DFT results

With r2SCAN meta-GGA, we obtain for Sc2Sn in P6_3/mmc a reflectance (450 nm) of 46 %, a reflectance (550 nm) of 51 %, a reflectance (633 nm) of 47 % and a reflectance (650 nm) of 47 %.
With r2SCAN meta-GGA, we obtain for Cu4Au2Al in Cmmm a reflectance (450 nm) of 60 %, a reflectance (550 nm) of 66 %, a reflectance (633 nm) of 75 % and a reflectance (650 nm) of 77 %.